First-principles data

crystal & symmetry & case & theory & remark & result \\
\hline
Co & P63/mmc & step along [0001] on the (10-10) surface, unreconstructed, terrace ending in a close pair of planes, one layer high, from the vicinal (4-1-30) surface with terraces 8.6 Å wide, lowest-energy edge termination in PBEsol, whose least coordinated atom is Co with 7 neighbours, mean over the Co atoms with 7 neighbours within 2.92 Å & GGA-PBEsol & - & displacement u⊥ from the bulk lattice site (normal to the vicinal plane, positive outwards) -0.10 angstrom; average bond length change relative to bulk -2.1 %; occupied d-band center relative to the Fermi level -2.15 eV; on-site magnetic moment m 1.85 μ_B \\
monoclinic ZrO2 & P21/c & Hf on Zr's site next to N on O's site, charge +2, spin 1/2, on the O site with 3 Zr at a mean 2.09 Å, about C1 symmetry, nucleus: Zr with 7 O at 2.03 to 2.29 Å, 3.12 Å from the atom with the most spin & PBEsol on HSE06 geometries & the isotropic part is numerically unsure by about 3 MHz; the isotropic part lacks core polarization & isotropic ⁹¹Zr HFCC -19.8 MHz \\